Computed values

According to PBE, a 2D form of TlI (biaxially strained in plane by +3%) has a strain energy Es of 8.333 meV atom⁻¹ and an avg. in-plane σ2D (tension > 0) of 0.632 N/m.

At the PBEsol level, ZrPt3Si3Ge (space group Pm) shows a lattice parameter a of 5.657 Å, a b lattice parameter of 3.826 Å, a cell length c of 5.938 Å, a density of 10.96 g/cm³, an average nearest-neighbor distance ⟨dNN⟩ of 2.481 Å and a β (conventional cell) of 100.9 deg.

According to PBE+D3, a 2D form of As4S3Se3 (keeping the Sb4S3Se3 lattice) (remark: doubtful) has an IP of 5.71 eV.

According to PBEsol, KMgScN2 (space group P-4m2) has an atomic volume of 18.9 A^3/atom.

At the MACE-MPA-0 (machine-learned potential) level, Zn2SbTaAs4 (space group Pmm2) shows a ΔHf of 0.00 eV per atom.

At the PBE+D3(BJ) level, In2SeS (space group P-6m2) shows a hole conductivity effective mass (directional harmonic mean) of 0.157 mₑ.

At the PBEsol level, RuCoNi (space group P3m1) (under biaxial strain of +3% in the (0001) plane) (remark: doubtful) shows a net spin moment of 0.59 μB per atom.

At the PBE level, WMo3Te8 (space group Pmm2) (-1% axial strain in the [100] direction) shows a calculated min. direct gap of 0.908 eV.

At the PBEsol level, Mg2CdZnO4 (space group P4mm) (-0.8% axial strain in the [110] direction) shows a frequency of the lowest Γ-point optical mode (negative values denote imaginary frequencies) of 90.34 cm^-1.

At the rev-vdW-DF2 level, TiMoC (space group P3m1) shows an atomic volume of 12.5 A^3/atom.

At the PBEsol level, Na2CO3 (space group C2/m) (+2% axial strain in the [001] direction) shows a distance from C to its farthest first-shell neighbor of 1.297 Å and an average lateral strain of -0.361 %.

According to LDA, CoMnP (space group P-62m) (+1.5% axial strain in the [1-100] direction) has an electronic density of states near the Fermi level (within about 0.2 eV) of 0.755 states/eV per atom, a spin polarization near the Fermi level of -6.16 % and a maximum atom-resolved spin moment of 2.409 Bohr magnetons.